DFT results

Formula; Symmetry; System; Theory; Result; experimental value
Nb2VN3; P-6m2, No. 187; Nb-site Ta (site 1 of 2), Ta doping level: 25%; DFT (r2SCAN); "a 2.892 Å; lattice parameter c 16.80 Å; mean dopant–neighbour distance over the 6 closest atoms 2.207 Å; ΔV_atom/V_atom 0.001 %"; -
α-Si3N4; P31c, No. 159; N-site S (site 4 of 4), 1-in-16 replacement; DFT (PBEsol); "a 7.851 Å; lattice parameter c 5.673 Å; mean dopant–neighbour distance over the 3 closest atoms 2.174 Å; ΔV_atom/V_atom 2.678 %"; -
Y2Sc3N5; C2/m; Zr substituting for Y, 25% Zr; DFT (PBEsol); "a 10.27 Å; unit cell dimension b 4.610 Å; lattice parameter c 7.261 Å; mean dopant–neighbour distance over the 6 closest atoms 2.251 Å; ΔV_atom/V_atom -2.391 %"; -
ZrNbN2; P-6m2, No. 187; N-site S, 1-in-18 replacement; DFT (PBE); "a 3.094 Å; lattice parameter c 5.634 Å; mean dopant–neighbour distance over the 6 closest atoms 2.410 Å; ΔV_atom/V_atom 2.738 %"; -
Mo3WSi8; Immm; -; DFT (PBE); "a 4.558 Å; unit cell dimension b 7.878 Å; lattice parameter c 9.116 Å; crystal density 7.064 g/cc; average nearest-neighbor distance 2.607 Å; shortest interatomic distance 2.595 Å"; -
NbN; -; (10-10)-cut slab, ~10 Å thick; DFT (PBEsol); "a 2.958 Å; unit cell dimension b 5.504 Å; average nearest-neighbor distance 2.150 Å; distance between the outermost atomic planes 9.010 Å"; -
ordered CdS0.2Se0.8; R3m, No. 160; Cd-site Al (site 1 of 5), Al doping level: 20%; DFT (PBE); "a 4.355 Å; lattice parameter c 52.00 Å; mean dopant–neighbour distance over the 4 closest atoms 2.520 Å; ΔV_atom/V_atom -1.992 %"; -
LiBiSe2; R-3m, No. 166; -; DFT (PBE); "a 4.138 Å; lattice parameter c 19.85 Å"; -
TiW2CN2; P-6m2, No. 187; W-site Bi, 1-in-8 replacement; DFT (PBEsol); "a 2.910 Å; lattice parameter c 8.440 Å; mean dopant–neighbour distance over the 6 closest atoms 2.356 Å; ΔV_atom/V_atom 3.981 %"; -
Au5Sb; R32, No. 155; -; DFT (PBEsol); "a 5.142 Å; lattice parameter c 14.21 Å; crystal density 16.94 g/cc; average nearest-neighbor distance 2.901 Å; average distance from Sb to its 12 nearest neighbors 2.953 Å"; -
KCl; -; (110) film, about 9 Å thick; DFT (PBE); "a 4.492 Å; unit cell dimension b 6.352 Å; average nearest-neighbor distance 3.079 Å; distance between the outermost atomic planes 6.684 Å"; -
Bi2Te3; R-3m, No. 166; Te-site I (3-fold site), 1-in-21 replacement; PBE+D3(BJ); "a 4.434 Å; lattice parameter c 29.93 Å; mean dopant–neighbour distance over the 3 closest atoms 3.243 Å; ΔV_atom/V_atom 1.029 %"; -
ZrNb3Si2C6; P3m1, No. 156; -; DFT (r2SCAN); "a 3.309 Å; lattice parameter c 16.79 Å"; -
SbGaSe2Te; C2/m, No. 12; -; PBE+D3(BJ); "a 18.87 Å; unit cell dimension b 3.919 Å; lattice parameter c 6.907 Å; crystal density 6.241 g/cc; average nearest-neighbor distance 2.709 Å; conventional unit cell angle β 96.36 deg"; -
alpha-WO3; P4/ncc, No. 130; W-site Nb, 1-in-8 replacement; DFT (PBEsol); "a 5.360 Å; lattice parameter c 7.838 Å; mean dopant–neighbour distance over the 6 closest atoms 1.976 Å; ΔV_atom/V_atom 3.521 %"; -
NbMoN2; P-6m2, No. 187; -; DFT (PBEsol); "a 2.930 Å; lattice parameter c 5.441 Å; crystal density 8.900 g/cc; average nearest-neighbor distance 2.162 Å; shortest interatomic distance 2.154 Å"; -
Ru2NiAl3; Cmmm, No. 65; Ru-site Fe, Fe doping level: 25%; DFT (PBEsol); "a 4.076 Å; unit cell dimension b 12.25 Å; lattice parameter c 2.992 Å; mean dopant–neighbour distance over the 14 closest atoms 2.690 Å; ΔV_atom/V_atom -2.186 %"; -
TiSiC2; P3m1, No. 156; C-site P (site 8 of 8), 1-in-24 replacement; DFT (PBE); "a 3.220 Å; lattice parameter c 21.41 Å; mean dopant–neighbour distance over the 4 closest atoms 2.397 Å; ΔV_atom/V_atom 1.519 %"; -
hexagonal HfB2; -; -; DFT (PBEsol); "a 3.125 Å; lattice parameter c 3.452 Å"; a = 3.142, c = 3.477 Å (AlB2 type)
pyrite PtP2; -; -; DFT (PBEsol); "a 5.693 Å; crystal density 9.253 g/cc; average nearest-neighbor distance 2.254 Å; shortest interatomic distance 2.187 Å"; a = 5.68 Å (C2 (pyrite type)), density 9.01 g/cm³
Ag2PdO2; C2/m, No. 12; Pd-site Li, 1-in-7 replacement; DFT (PBE); "a 5.437 Å; unit cell dimension b 10.22 Å; lattice parameter c 3.036 Å; mean dopant–neighbour distance over the 4 closest atoms 2.076 Å; ΔV_atom/V_atom -1.581 %"; -
hexagonal CrSi2; -; Cr-site Nb, 1-in-9 replacement; DFT (r2SCAN); "a 4.428 Å; lattice parameter c 6.340 Å; mean dopant–neighbour distance over the 10 closest atoms 2.574 Å; ΔV_atom/V_atom 3.150 %"; -
BaBe3O4; P-62c, No. 190; O-site N (5-fold site), 1-in-32 replacement; DFT (PBE); "a 4.683 Å; lattice parameter c 9.306 Å; mean dopant–neighbour distance over the 2 closest atoms 1.724 Å; ΔV_atom/V_atom 0.373 %"; -
Bi5SbTe9; Cm, No. 8; -; PBE+D3(BJ); "a 7.553 Å; unit cell dimension b 13.08 Å; lattice parameter c 10.38 Å; crystal density 7.726 g/cc; average nearest-neighbor distance 3.069 Å; conventional unit cell angle β 104.0 deg"; -
Hf3SSe4Te; P3m1, No. 156; -; PBE+D3(BJ); "a 3.713 Å; lattice parameter c 18.46 Å"; -
La5Sb3; P63/mcm, No. 193; Sb-site As, 1-in-12 replacement; DFT (r2SCAN); "a 9.545 Å; lattice parameter c 6.651 Å; mean dopant–neighbour distance over the 11 closest atoms 3.477 Å; ΔV_atom/V_atom -1.043 %"; -
GeSn2N4; Pm, No. 6; Sn-site Al (site 1 of 4), Al doping level: 12.5%; DFT (PBE); "a 8.508 Å; unit cell dimension b 3.306 Å; lattice parameter c 8.552 Å; mean dopant–neighbour distance over the 4 closest atoms 1.924 Å; ΔV_atom/V_atom -1.890 %"; -
MgZn3S3Se; Cm; -; DFT (PBEsol); "a 14.37 Å; unit cell dimension b 3.891 Å; lattice parameter c 6.725 Å; crystal density 3.942 g/cc; average nearest-neighbor distance 2.351 Å; conventional unit cell angle β 117.5 deg"; -
Mg4H2O5; P-3m1; -; PBE+D3(BJ); "a 3.021 Å; lattice parameter c 11.89 Å"; -
ordered In0.625Al0.375N; P3m1, No. 156; -; DFT (PBE); "a 3.399 Å; lattice parameter c 22.34 Å"; -
EuMnCoAs2; I-4m2, No. 119; -; DFT (PBEsol); "a 3.930 Å; lattice parameter c 10.53 Å"; -
W2Mo2S5Te3; Cm; -; PBE+D3(BJ); "a 15.86 Å; unit cell dimension b 3.284 Å; lattice parameter c 11.24 Å; crystal density 7.335 g/cc; average nearest-neighbor distance 2.478 Å; conventional unit cell angle β 121.5 deg"; -